compound & space group & case & functional & remark & result \\
\hline
AuCs5O2S & P4/mmm, #123 & - & r2SCAN & doubtful & directional harmonic mean hole mass ⟨1/m_h*⟩⁻¹ 1.850 m_e \\
Pb5SSe2Te2 & R3m & - & r2SCAN & - & directional harmonic mean hole mass ⟨1/m_h*⟩⁻¹ 0.159 m_e; E − E(R-3m order, 29% unlike pairs) -0.084 meV per atom \\
SnCd4Se5 & I-4, #82 & at the lattice parameters of Cd4ZnSe5 & mBJ & doubtful & directional harmonic mean hole mass ⟨1/m_h*⟩⁻¹ 5.385 m_e \\
C2H7N3O2 & P-1, #2 & - & r2SCAN+rVV10 & doubtful & directional harmonic mean hole mass ⟨1/m_h*⟩⁻¹ 3.296 m_e \\
C10H14O4Pt & P-1, #2 & +1% biaxial strain in (001), no Poisson relaxation & r2SCAN+rVV10 & doubtful & directional harmonic mean hole mass ⟨1/m_h*⟩⁻¹ 2.356 m_e \\
TaMg2N3 & C2/c, #15 & - & r2SCAN & - & directional harmonic mean hole mass ⟨1/m_h*⟩⁻¹ 0.606 m_e \\
ZrHf2GeO8 & Cmmm, #65 & - & r2SCAN+rVV10 & - & directional harmonic mean hole mass ⟨1/m_h*⟩⁻¹ 2.010 m_e \\
AuLiRb2H6 & I4/mmm, #139 & under uniaxial strain of -1% in the [100] direction & PBEsol+D3 & doubtful & directional harmonic mean hole mass ⟨1/m_h*⟩⁻¹ 0.820 m_e \\
Mg2Zn5S4Se3 & R3m & - & PBEsol & - & directional harmonic mean hole mass ⟨1/m_h*⟩⁻¹ 0.388 m_e \\
tetragonal VLaO4 & I4_1/amd, #141 & - & PBEsol & doubtful & directional harmonic mean hole mass ⟨1/m_h*⟩⁻¹ 1.481 m_e \\
ordered Si0.125Ge0.875 & P-4m2, #115 & under 1.5 GPa pressure & PBEsol & doubtful: the gap is so narrow that the bands may be inverted & directional harmonic mean hole mass ⟨1/m_h*⟩⁻¹ 0.065 m_e \\
Ge2H12B2N2 & P2_1/c, #14 & - & HISS & doubtful & directional harmonic mean hole mass ⟨1/m_h*⟩⁻¹ 2.439 m_e \\
Cu2GaAlS4 & I-4 & - & vdW-DF3-opt2 & - & directional harmonic mean hole mass ⟨1/m_h*⟩⁻¹ 0.560 m_e \\
ordered Cd0.25Zn0.75Se0.75Te0.25 & Imm2, #44 & - & r2SCAN & - & directional harmonic mean hole mass ⟨1/m_h*⟩⁻¹ 0.273 m_e; ΔE vs. R3m order 2.876 meV per atom \\
CrO & P4_2/mmc, #131 & biaxially strained by -1.6% in the (001) plane & r2SCAN & doubtful & directional harmonic mean hole mass ⟨1/m_h*⟩⁻¹ 3.419 m_e \\
Al2LuYO6 & P-3m1, #164 & - & r2SCAN & - & directional harmonic mean hole mass ⟨1/m_h*⟩⁻¹ 1.274 m_e \\
BiOF & R-3m, #166 & applied [1-100]–[0001] shear of +3% & r2SCAN+D3(BJ) & doubtful & directional harmonic mean hole mass ⟨1/m_h*⟩⁻¹ 1.665 m_e \\
BaSiN2O8 & C2/m, #12 & - & PBEsol & doubtful & directional harmonic mean hole mass ⟨1/m_h*⟩⁻¹ 2.076 m_e \\
Ti4MgCaO10 & Amm2, #38 & under uniaxial strain of -0.5% in the [001] direction & r2SCAN & - & directional harmonic mean hole mass ⟨1/m_h*⟩⁻¹ 2.442 m_e; total energy per atom referenced to zero strain 0.111 meV per atom; uniaxial stress (+ tensile, − compressive) -0.515 GPa \\
ZrLa2CaO6 & R3, #146 & - & PBEsol & - & directional harmonic mean hole mass ⟨1/m_h*⟩⁻¹ 2.240 m_e \\
ordered Ba2.5Sr0.5Ti2O7 & Amm2, #38 & - & r2SCAN-L & doubtful & directional harmonic mean hole mass ⟨1/m_h*⟩⁻¹ 1.493 m_e \\
C10H6Tl2F4N4 & C2/m, #12 & under 1 GPa pressure & N12 & doubtful & directional harmonic mean hole mass ⟨1/m_h*⟩⁻¹ 2.399 m_e \\
Ag3AsSe3 & R3c & +1.5% biaxial strain in the (0001) plane, other dimensions held & r2SCAN & - & directional harmonic mean hole mass ⟨1/m_h*⟩⁻¹ 0.513 m_e \\
tetragonal CaTiO3 & I4/mcm & -2.25% uniaxial strain along [001], other dimensions held & PBEsol & - & directional harmonic mean hole mass ⟨1/m_h*⟩⁻¹ 1.981 m_e; total energy per atom referenced to zero strain 7.865 meV per atom; uniaxial stress (+ tensile, − compressive) -9.973 GPa \\
BiLuH2O2S2 & Pm, #6 & at the lattice parameters of YLuH2O2S2 & PBEsol & doubtful & directional harmonic mean hole mass ⟨1/m_h*⟩⁻¹ 0.265 m_e \\
Mg3SeTe2 & P-3m1, #164 & - & r2SCAN & - & directional harmonic mean hole mass ⟨1/m_h*⟩⁻¹ 0.375 m_e; polycrystalline shear modulus in the Voigt-Reuss-Hill approximation 36.67 GPa; Hill Young's modulus E_H 89.77 GPa; VRH Poisson's ratio 0.224; polycrystalline longitudinal elastic wave velocity v_l 4.712 km s⁻¹ \\
GaAgSe2O8 & C2/m, #12 & - & HSE06 & doubtful & directional harmonic mean hole mass ⟨1/m_h*⟩⁻¹ 3.338 m_e \\
C5H8NO3PS & P2_1/c, #14 & under 1.5 GPa pressure & r2SCAN+D3(BJ) & doubtful: two programs disagree under rVV10 & directional harmonic mean hole mass ⟨1/m_h*⟩⁻¹ 4.091 m_e \\
Pb5ZnSe6 & C2/m & - & PBEsol & doubtful & directional harmonic mean hole mass ⟨1/m_h*⟩⁻¹ 0.234 m_e \\
HfBaAsPO8 & Cm, #8 & biaxially strained by +1.6% in the (100) plane & PBEsol & doubtful & directional harmonic mean hole mass ⟨1/m_h*⟩⁻¹ 3.751 m_e \\
CuPS3 & P4_2/mnm, #136 & - & PBEsol+D3 & - & directional harmonic mean hole mass ⟨1/m_h*⟩⁻¹ 1.213 m_e \\
ordered Mg0.75Cd0.25F2 & Cmmm, #65 & biaxially strained by -1.5% in the (100) plane & LDA & doubtful & directional harmonic mean hole mass ⟨1/m_h*⟩⁻¹ 1.506 m_e \\